{"formula": "N on O's site with added F near the interface of amorphous SiO₂ on amorphous InGaZnO₄ (model 2)", "case": "1.5 Å from interface 1 on the amorphous InGaZnO₄ side", "xc": "r2SCAN", "remark": "one site in one model; not checked against measurements", "binding energy (positive if bound) relative to interstitial F 7.0 Å into the amorphous InGaZnO4 (Fermi level at the CBM of amorphous InGaZnO4) [eV]": 0.49}
{"formula": "orthorhombic YSi", "sg": "Cmcm, No. 63", "case": "point defect Clᵢ", "xc": "RPBE", "remark": "not checked against measurements", "formation energy relative to that of Cl's most stable site (extreme Si-rich limit, where a native defect costs no energy) [eV]": 0.71}
{"formula": "amorphous Ga-Zn oxide (Ga:Zn = 2:1)", "case": "O atom (bonded to 2 Ga and 1 Zn; 3.64 Å from the defect) at an O vacancy holding one H (charge +1; as H on metal; the missing O was bonded to 2 Ga and 1 Zn; nearest metals Ga at 1.8 Å, Zn at 2.1 Å, Ga at 2.7 Å, Ga at 3.6 Å and Ga at 3.6 Å)", "xc": "HSE06 on r2SCAN geometries", "remark": "such values missed their lab check; a learned potential made the glass", "quadrupole coupling C_Q of ¹⁷O [MHz]": 6.28}
{"formula": "PtCl₂(CO)₂ on the Si-terminated PtSi(011) surface (axes b < a < c) with a precoverage of 5.7 Cl per nm²", "case": "surface cell area 1.58 nm²", "xc": "RPBE//rev-vdW-DF2", "remark": "the same calculation in rev-vdW-DF2 missed its lab check on clean surfaces", "adsorption energy (negative if bound) [eV]": 0.17}
{"formula": "polar orthorhombic HfO₂ (space group 29) with cation-site Gd at 6.25% and compensating O vacancies on 1.56% of the O sublattice", "case": "(001) film with εxx = εyy = +2% in the film plane, one Hf₃₀Gd₂O₆₃ SQS supercell, homogeneous reversal, former spacer layers carrying the polarization afterwards and former polar layers acting as spacers", "xc": "LDA", "remark": "not checked against measurements; probably an upper bound", "switching barrier [meV per formula unit]": 28.6}
{"formula": "anatase TiO2 (I41/amd) with Cl on 0.781% of the O sites (4.6×10²⁰ cm⁻³)", "case": "periodic array of neutral dopants, at the undoped r2SCAN lattice, site symmetry m, no spin-orbit coupling", "xc": "r2SCAN", "remark": "not checked against measurements; another form is close in energy, and other methods may prefer it", "Fermi level above the conduction band edge [eV]": 0.204}
{"formula": "CH₃CH₂I(ad) → C₂H₅(ad) + I(ad) on Cp/Ru(0001) (Cp precoverage 1.9 × 10¹⁴ cm⁻²)", "case": "surface cell area 1.59 nm²", "xc": "harmonic transition-state theory on optB88-vdW//rev-vdW-DF2", "remark": "the same calculation in rev-vdW-DF2 missed its lab check on clean surfaces' barriers; further bonds break past the saddle", "log10 of the forward rate constant in s⁻¹ (200 °C)": 12.4, "log10 of the forward rate constant in s⁻¹ (300 °C)": 12.5, "log10 of the forward rate constant in s⁻¹ (400 °C)": 12.5, "log10 of the backward rate constant in s⁻¹ (300 °C, per site at unit coverages)": 1.4}
{"formula": "cubic Mo", "sg": "Im-3m, No. 229", "case": "pair of substitutional Al and P atoms on the Mo sublattice, 108-site cell, d_pair = 3.23 Å, site-to-site distance 3.15 Å, 4 host neighbors in common", "xc": "r2SCAN", "shortest P-Mo distance [Å]": 2.72, "displacement of P off the lattice site [Å]": 0.02}
{"formula": "a shorted capacitor of polar (Pca21) ZrO2 (001) between Ti-ended TiN(111) electrodes", "case": "8 cation planes thick, rock-salt TiN strained to fit the film, abrupt single-domain model, polarization counted from cubic fluorite", "xc": "LDA on r2SCAN+rVV10 geometries", "remark": "the same calculation in HSE06 missed its lab check; a band edge is near the Fermi level in r2SCAN+rVV10, so carriers may spill into the film; electrons in the film probably pin an interface's barrier", "electron barrier (interface that the polarization points toward) [eV]": 0.26}
{"formula": "amorphous In-Zn oxide (In:Zn = 1:5)", "case": "O atom (bonded to 4 Zn; 3.05 Å from the defect) at interstitial H (charge +1; as a hydroxyl; nearest metals Zn at 2.3 Å, Zn at 2.3 Å, Zn at 2.6 Å, Zn at 2.6 Å and Zn at 2.7 Å)", "xc": "HSE06 on r2SCAN geometries", "remark": "such values missed their lab check; a learned potential made the glass", "quadrupole coupling C_Q of ¹⁷O [MHz]": -1.20}
{"formula": "bond scission in SiHCl₃* giving SiCl₃* + H* on Si-terminated tetragonal WSi₂(112) after adsorption of an additional 14.5 Si atoms nm⁻²", "case": "surface cell area 1.24 nm²", "xc": "harmonic transition-state theory on RPBE//rev-vdW-DF2", "remark": "an adsorbed state may be short-lived; the search may have missed a lower arrangement of the layer; the reactant is unbound in this method, so this means little", "log10 of the forward rate constant in s⁻¹ (200 °C)": 6.0, "log10 of the forward rate constant in s⁻¹ (300 °C)": 7.1, "log10 of the forward rate constant in s⁻¹ (400 °C)": 7.8}
{"formula": "solid Lu(C12H22NO2)3 (C12H22NO2 has SMILES CCC(C=C([O-])C(C)(C)C)=NCCOC)", "case": "hypothetical P21/c molecular crystal with 4 formula units in the primitive cell, packing taken from the Er analog", "xc": "PBE0-D4//rev-vdW-DF2", "remark": "the same calculation in rev-vdW-DF2 missed its lab check on differences between like compounds", "static sublimation energy (no vibrations) [kJ/mol]": 152.4, "sublimation enthalpy at 298 K (estimated as the static energy minus 2RT) [kJ/mol]": 147.5, "D4 dispersion part of the static sublimation energy [kJ/mol]": 190.6}
{"formula": "amorphous indium zinc oxide with an atomic In:Zn ratio of 5:1", "case": "In atom (neighbours O at 2.12, 2.14, 2.16, 2.17, 2.19 and 2.28 Å; nearest metal In at 3.13 Å; 2.7 Å from the defect) at interstitial H (charge +1; as a hydroxyl; nearest metals In at 2.6 Å, In at 2.7 Å, In at 2.7 Å, In at 2.8 Å and In at 2.8 Å)", "xc": "LAK ΔSCF on r2SCAN geometries", "remark": "not checked against measurements; a learned potential made the glass; without the cell's charged background, about 0.2 eV higher per unit of positive charge", "core-level In 3d binding-energy shift (relative to its element's mean in the defect-free film) [eV]": -0.37}
{"formula": "fluorinated monoclinic HfO₂(001) surface with 7.6 bridging F atoms per nm²", "case": "O atom (bonded to Ru, and to Hf of the surface) of intact adsorbed RuO4, coverage 0.95 × 10¹⁴ cm⁻²", "xc": "r2SCAN on r2SCAN+rVV10 geometries", "remark": "one of several forms of this termination; the surface is metastable, as it has a lower form; less sure, as electrons probably drifted into a level that the hole pulls down", "Bader charge of O (with the core hole, counting its charge) [e]": -0.52, "adsorbate's gain of Bader electrons with the core hole (which overstates the charge transfer)": 0.40}
{"formula": "parallel bilayer of WSi2N4 in AbBcBbA AbBcBbA stacking", "case": "biaxially strained by +4%, stacking written from the bottom layer up, anion sites capitalized", "xc": "rev-vdW-DF2", "remark": "not checked against measurements", "energy relative to AbBcBbA BcCaCcB stacking [meV per unit cell]": 73.84, "interlayer spacing between the facing atomic planes [Å]": 3.565}
{"formula": "undercoordinated Si atom with two Si neighbours and one O neighbour near the interface of an Al-doped HfO₂/SiO₂ stack on Si(001)", "case": "0.4 Å into the Si from interface 4, the lower (001) face of Si against SiO2, total charge 0, reaction: Si• + H2 → Si-H + H", "xc": "HSE06 + transition-state theory with a kT/h prefactor", "remark": "one path at one site in one model; the released atom ends up bonded, not free; an end point may not be fully relaxed; this method missed its lab check", "log10 of the zero-point-corrected reverse rate per second (at 125 °C)": 3.5, "log10 of the zero-point-corrected reverse rate per second (at 400 °C)": 7.6}
{"formula": "OH-saturated 4H-SiC(0001), each outermost Si carrying one OH", "case": "ordered monolayer of the silanetriol C2H8O3Si (O-H* + R-Si(OH)3 → O-Si(OH)2R* + H2O, R = ethyl), surface density 4.88 molecules per nm², 2 in each cell", "xc": "rev-vdW-DF2", "remark": "not checked against measurements; on the hexagonally stacked one of this polytype's two terraces; the silanes aren't cross-linked", "reaction energy per molecule (from the uncoated surface and the gas, negative if favourable) [eV]": -0.01, "reaction energy per area (from the uncoated surface and the gas, negative if favourable) [eV/nm²]": 0.0}
{"formula": "monoclinic ZrO₂", "sg": "P2₁/c, No. 14", "case": "N(O)-Sc(Zr) associate, charge -1, spin 1/2, on the O site with 4 Zr at a mean 2.21 Å, about C1 symmetry, nucleus: O with 3 Zr at 2.15 to 2.28 Å and 1 Sc at 2.20 Å, 2.69 Å from the atom with the most spin", "xc": "HSE06", "remark": "this charge is never the stable one", "principal ¹⁷O hyperfine value (smallest in size) [MHz]": -7.81, "principal ¹⁷O hyperfine value (middle in size) [MHz]": -7.97, "principal ¹⁷O hyperfine value (largest in size) [MHz]": -26.7, "core-polarization part of the isotropic ¹⁷O hyperfine coupling [MHz]": 4.91}
{"formula": "alpha-quartz SiO2", "sg": "P3221", "case": "B on Si's site next to N on O's site, in its lowest form at each charge", "xc": "DD-r2SCAN", "remark": "the supercell may bias an open shell's anisotropy; not checked against measurements", "lowest principal value of the elastic dipole (positive if it expands the crystal) (charge +1, Fermi level at the valence band top) [eV]": -21.6, "middle principal value of the elastic dipole (positive if it expands the crystal) (charge +1, Fermi level at the valence band top) [eV]": -2.6, "highest principal value of the elastic dipole (positive if it expands the crystal) (charge +1, Fermi level at the valence band top) [eV]": 9.1}
{"formula": "bare tetragonal SrTiO3(001), TiO2-ended", "case": "ordered monolayer of the sulfonic acid C8H18O3S (R-SO3H → RSO3* + H*, R = octyl, H* on a surface anion), surface density 4.95 molecules per nm², 3 in each cell", "xc": "BEEF-vdW on rev-vdW-DF2 geometries", "remark": "this kind of calculation missed its lab check; such changes were mostly too negative", "change in work function on coating (the step in the vacuum level, with no band bending) [eV]": -0.25}
{"formula": "the gas-phase oxidative addition Pt(CH3)2 + PH3 → PtH(CH3)2(PH2)", "xc": "ωB97M-V on a saddle from the learned potential OrbMol-v2", "remark": "not checked against measurements; DFT didn't confirm this saddle; strong spin-orbit coupling is left out", "transition-state electronic energy relative to the separated reactants (singlet path, step 2 of 2) [kJ/mol]": -8.5}
{"formula": "the reaction Ir(CH2CHCH2)3* → Ir(CH2CHCH2)2* + CH2CHCH2* on Ir(111) precovered with 3.1 CH2CHCH2 per nm²", "case": "1.61 nm² cell", "xc": "harmonic transition-state theory on optB88-vdW//rev-vdW-DF2", "remark": "the same calculation in rev-vdW-DF2 missed its lab check on clean surfaces' barriers; may be too fast, as any rise to the separated fragments isn't counted", "log10 of the forward rate constant in s⁻¹ (200 °C)": 8.6, "log10 of the forward rate constant in s⁻¹ (300 °C)": 9.5, "log10 of the forward rate constant in s⁻¹ (400 °C)": 10.1}
{"formula": "diamond(111), with one H on each top C atom", "case": "recoil ejection of C from the surface, kick along the outward normal to the C atom, which has 4 C-C bonds to the surface and lies 1.59 Å below the highest atom, 0.88 nm² cell at 0 K", "xc": "r2SCAN molecular dynamics", "remark": "not checked against measurements", "outward kinetic energy left to the C once it has escaped (estimated after a recoil of 25.55 eV) [eV]": 0.47, "outward kinetic energy left to the C once it has escaped (estimated after a recoil of 26.96 eV) [eV]": 2.08}
{"formula": "Ge", "sg": "Fd-3m", "case": "Pt on Ge's site at the 90° Shockley partial, Burgers vector 1/6⟨112⟩, line along ⟨110⟩, glide plane (111), core structure: glide set, with the double-period reconstruction, one defect per 16.1 Å of line", "xc": "HSE06 on r2SCAN geometries", "remark": "the same calculation in r2SCAN missed its lab check in Si; an electronic state is unsure", "binding energy to the dislocation (positive if they attract, Fermi level at mid-gap, charge -2 at the core and 0 in the bulk) [eV]": 1.11, "binding energy to the dislocation (positive if they attract, charge 0) [eV]": 0.99, "binding energy to the dislocation (positive if they attract, charge -1) [eV]": 1.13}
{"formula": "alpha-Al₂O₃", "case": "Ca(Al)-Zr(Al) associate, charge +2, spin 1, about C1 symmetry, nucleus: Zr with 6 O at 2.00 to 2.10 Å, part of the defect, 5.35 Å from the atom with the most spin", "xc": "r2SCAN on HSE06 geometries", "quadrupole coupling eQVzz/h of ⁹¹Zr [MHz]": -27.8, "net spin on the atom (in its Voronoi cell) [electrons]": -0.001}
{"formula": "cleavage of the Ge–Si bond by HF in water for the Ge(SiH₃)(OH)₂-SiH₃ cluster model of SiGe", "case": "1 further explicit water, etchant at 1 mol/L, direct path with no adduct", "xc": "DLPNO-CCSD(T)/CBS//B3LYP-D4 plus ωB97M-V/SMD solvation", "remark": "this method missed its lab check; the change with temperature is unreliable; ωB97M-V's barriers for Ge and SiGe are far above those from measured etch rates", "log10 of the Eyring rate per bond in s⁻¹ (80 °C, 1 mol/L of etchant)": -18.4}
{"formula": "SiH3SiH2 adsorbed on Si-terminated tetragonal MoSi2(112) precovered with 6.5 Br per nm²", "case": "1.24 nm² cell", "xc": "rev-vdW-DF2", "remark": "the surface itself rearranges; the layer rearranges into a higher form than its reference, and a lower one may exist; the layer has a lower arrangement that the search missed", "net Bader charge on the adsorbate [e]": 0.14, "work function change on adsorption [eV]": -0.27, "highest harmonic wavenumber of the adsorbate [cm-1]": 2179}
{"formula": "adsorbate-free Ni (111) facet", "case": "C atom (in C2H5S; bonded to 3 H and C) of reacted EtSH (split into C2H5S (on Ni) and H (on Ni)), coverage 1.20 × 10¹⁴ cm⁻²", "xc": "r2SCAN ΔSCF on r2SCAN+rVV10 geometries", "remark": "not checked against measurements; other products may be lower", "initial-state part of the C 1s shift (relative to C bonded to 3 H and C in gaseous EtSH, after adding the adsorbate-free surface's work function) [eV]": 0.98}
{"formula": "MgAl2O4 spinel", "sg": "Fd-3m", "case": "Pt on Mg's site", "xc": "DD-RSH-CAM", "remark": "spin-orbit coupling matters here, and is left out; less sure for a partly filled d or f shell; the carriers may be the host's own; a charge may not be stable; the host's gap may be too wide", "transition level above valence band (+4/+3) [eV]": 0.84, "transition level below conduction band (+4/+3) [eV]": 8.40}
{"formula": "near-interface O vacancy in HfO₂/Ge(001)", "case": "in amorphous HfO₂, 2.4 Å from interface 1 (HfO₂ on the top Ge(001) surface), site bonded to 3 Hf", "xc": "HSE06", "remark": "one site in one model; shallow levels aren't counted; a lower structure may be missing", "stable charge across the gap of Ge [e]": 2}
{"formula": "SiO₂ layer on the (1-100) surface of GaN", "case": "O vacancy (charge 0; 5.5 Å into the amorphous SiO2 from the interface; nearest its centre are Si at 1.3 Å, Si at 1.4 Å and O at 2.2 Å) in a stack", "xc": "PBEsol on HSE06 geometries", "remark": "atoms' shifts narrowly missed their lab check; one small model of the interface", "initial-state O 1s binding-energy shift caused by the defect (one atom 2.7 Å from the defect's centre) [eV]": 0.04, "initial-state Si 2p binding-energy shift caused by the defect (one atom 3.5 Å from the defect's centre) [eV]": 0.11, "initial-state Si 2p binding-energy shift caused by the defect (one atom 3.6 Å from the defect's centre) [eV]": 0.07, "initial-state O 1s binding-energy shift caused by the defect (mean over 2 atoms 3.6 Å from the defect's centre) [eV]": 0.06, "initial-state O 1s binding-energy shift caused by the defect (one atom 3.7 Å from the defect's centre) [eV]": -0.03, "initial-state Si 2p binding-energy shift caused by the defect (one atom 3.8 Å from the defect's centre) [eV]": -0.06}
{"formula": "gaseous AuCl(CO)", "case": "name: carbonylchlorogold", "xc": "binary-encounter-Bethe (BEB) theory on G0W0 levels//ωB97X-D3(BJ)", "remark": "not checked against measurements", "electron-impact ionization rate coefficient (Maxwellian electrons, kT = 2 eV) [m³/s]": 2.9e-16, "electron-impact ionization rate coefficient (Maxwellian electrons, kT = 3 eV) [m³/s]": 2.5e-15, "electron-impact ionization rate coefficient (Maxwellian electrons, kT = 5 eV) [m³/s]": 1.6e-14, "electron-impact ionization rate coefficient (Maxwellian electrons, kT = 10 eV) [m³/s]": 8.5e-14}